First-principles data

Q: What does optB86b-vdW on r2SCAN geometries give for a gallium dopant on a platinum site in Al₂Pt (space group Fm3̄m, #225) (remark: not checked against measurements)?
A: The heat of solution of gallium (references: bulk Ga and bulk Pt) is 2.18 eV.

Task: estimate the HSE06 result for F on O's site in amorphous In-Ga-Zn oxide (In:Ga:Zn = 1:3:6) (remark: a learned potential made the glass; not checked against measurements; some of the neutral vacancies are shallow in r2SCAN, and may ionise in a larger cell).
Answer: standard deviation over sites of the Fermi level, counted upwards from the conduction band minimum, at which the ion takes two electrons and parts into a neutral O vacancy and a distant ion (charge +1) 0.24 eV

Q: What does r²SCAN give for an oxygen divacancy (Va_O–Va_O) in rhombohedral AlLaO₃ (charge 0, atom: O with 2 Al at 1.89 to 1.92 Å and 4 La at 2.57 to 2.79 Å, 2.7 Å from the defect) (remark: the vacancy's electrons may be shared out unevenly)?
A: The QTAIM atomic charge of O in the ground state is -1.58 e and the Δq_Bader(O) relative to the pristine bulk is -0.03 e.

Q: What does HSE06 on r2SCAN+rVV10 geometries give for polar orthorhombic (Pca21) HfO₂ with Gd on 12.5% of the cation sites and compensating vacancies on 3.12% of the O sites (biaxially strained (-2%) (001) film, single Hf₂₈Gd₄O₆₂ SQS, coherent polarization reversal through the tetragonal structure) (remark: not checked against measurements)?
A: The energy barrier to polarisation reversal, ΔEb is 42.8 meV per formula unit.

Q: What does r²SCAN give for the recoil ejection of F from the surface of F-modified Cl-Si(111) (originally one Cl on each top Si, 0.9 F/nm² in place of Cl) (F coordinated to 1 Si of the surface, topmost atom 0.46 Å higher, F kicked straight out along the normal, lateral cell area 1.15 nm², 0 K)?
A: The length of the F-Si bond anchoring it to the surface prior to recoil is 1.61 angstrom and the net Bader charge of the kicked fluorine atom prior to recoil is -0.85 e.

Q: What does LDA give for tetragonal (P42/nmc) Hf₀.₅Zr₀.₅O₂:La,H with La at a cation-site fraction of 6.25% and H at an anion-site fraction of 3.12% (fully relaxed, single Hf₁₅Zr₁₅La₂O₆₂H₂ SQS) (remark: the same calculation in r2SCAN+rVV10 missed its lab check; linear only in small fields)?
A: The mean static k value at fixed strain is 43.7, the minimum principal static dielectric constant (clamped, constant strain) is 22.5, the intermediate principal static dielectric constant at constant strain is 50.6 and the largest principal static dielectric constant at fixed strain is 58.1.

Q: What does PBEsol + Landauer transport give for (011)-twinned MnP-type NiSi with Ni replaced by Mg at the twin boundary (areal solute density 3.01 atoms/nm²) (remark: the same calculation in r2SCAN missed its lab check on pure metals' clean boundaries; the solute changed the boundary's structure; may not be converged)?
A: The additional specific resistance due to the solute is 0.17 fΩ m², the AR is 1.95 fΩ m², the average reflection probability R is 52.7 % and the Landauer conductance divided by cross-sectional area is 0.2695 ×10¹⁵ S/m².

Q: What does PBEsol give for a H monomer on bare MgO(100) (remark: not checked against measurements)?
A: The E_ads (vs. isolated atom, negative = bound) is -0.742 eV.